r2SCAN predicts that a (010)-cut slab of La2YRhPd2Sn3 (~13 Å thick ({10-10} of the parent hexagonal lattice), outermost La replaced by Lu) has a work function Φ of 3.5 eV.